Computed values

- cubic TiH2, uniaxial strain ε = -1% along [110]: DFT (LDA) (remark: doubtful: the cells may differ in a second way, such as a distortion that only some of them made, so their differences needn't come from the stated change; without LO-TO splitting) highest zone-center phonon 1372 cm⁻¹
- Sc6GeC (space group P2/m): MACE-MPA-0 (machine-learned potential) (remark: without LO-TO splitting) highest zone-center phonon 419 cm⁻¹
- Na2SrCaMg2Si2N6 (space group C2): DFT (r2SCAN) (remark: doubtful) hole mass (harmonic mean over directions) 1.597 m_e
- CSe2 (space group Pa-3): SG4 (remark: doubtful: it includes the strain energy of another functional's geometry) energy relative to the P42/mnm structure -9.75 meV/atom
- CoTiCl6 (space group R-3), keeping the MnTiCl6 lattice: TASK magnetic moment 0.38 μB per atom
- Li3VO4 (space group I4/mmm): RPA@r²SCAN (remark: doubtful: it includes the strain energy of another functional's geometry) formation energy -2.28 eV per atom
- BaSrNiSbO6 (space group F-43m): DFT (PBEsol) density of states within about 0.2 eV of the Fermi level 0.166 states/eV per atom
- Sr5CaO6 (space group C2/m): DFT (PBEsol) volume 16.4 Å³ per atom
- Ge3Si2 (space group Imma): hybrid DFT (HSE06) (remark: doubtful: it includes the strain energy of another functional's geometry) formation energy 0.01 eV per atom
- Ni4CuAgIn6 (space group P2/m), +0.8% uniaxial strain along [100]: DFT (r2SCAN) volume 18.2 Å³ per atom
- La3Cu4In4 (space group I-43m): DFT (PBEsol) density of states within about 0.4 eV of the Fermi level 0.519 states/eV per atom
- K3Ag3SbAs (space group R3m), under an applied pressure of 3 GPa: hybrid DFT (HSE06) theoretical smallest direct gap 1.656 eV, median energy of the optical transitions 3.691 eV